Computed values

When Ca$_3$Ga$_2$Si$_3$O$_{12}$ garnet(110) surface (a half-occupied layer of Ga$_2$O$_2$ termination above O, 2 O, CaSi, 2 O, CaSi, 2 O, CaSi, 2 O, O, Ga$_2$O$_2$ and O, from the bulk band edges) is calculated with hybrid DFT (HSE06), the E$_{vac}$ − E$_{VBM}$ is 8.07 eV. We ran r2SCAN with HSE06 band edges on O-site N in CrVO4-type InPO$_4$ (site 8g at 0.24 0.47 0.25, in the growth that favours it most) and found that its defect formation energy at mid-gap is 2.36 eV. When a S antisite on the Ge site in Ag$_2$BeGeS$_4$ (I-4) is calculated with r2SCAN with HSE06 band edges, the unpaired-electron count n$_{unp}$ at a net charge of +2 is 0.00, the unpaired-electron count n$_{unp}$ at a net charge of +1 is 1, the unpaired-electron count n$_{unp}$ at a net charge of 0 is 0.00, the unpaired-electron count n$_{unp}$ at a net charge of -1 is 1 and the unpaired-electron count n$_{unp}$ at a net charge of -2 is 0.00. We ran r2SCAN+rVV10 on a small electron polaron in GeAsSe (Pnna) (remark: no self-trapped carrier was found) and found that its polaron self-trapping energy is 0.00 eV. We ran DFT (r2SCAN) on a statistically disordered mixed crystal of Sc$_{0.75}$V$_{0.25}$N (Fm-3m) and found that its mixing energy is 17.4 meV per atom, its ΔH$_{mix}$/[x(1 − x)] is 0.185 eV per shared site, its net magnetic spin moment μ$_{spin}$ is 0.00 Bohr magnetons per atom, its calculated density is 4.68 g/cm3 and its excess volume over the linear Vegard interpolation between end members is 0.0 %. We ran DFT (r2SCAN) on a neutral Si vacancy in YPd2Si2 (I4/mmm) (Si-rich) and found that its formation enthalpy is 2.34 eV. When an In antisite on the Se site in SrIn$_2$Se$_4$ (Fddd) (site 32h at 0.02 0.25 0.59, in the growth that favours it most) is calculated with r2SCAN+rVV10 with HSE06 band edges (remark: further charges may be stable), the defect formation energy at mid-gap is 1.79 eV. When YCo$_3$O$_6$(10-1) surface (C2/m) (3 O termination above YCo$_3$, from the bulk band edges) is calculated with r2SCAN+U, the conduction band minimum below the vacuum level is 3.02 eV.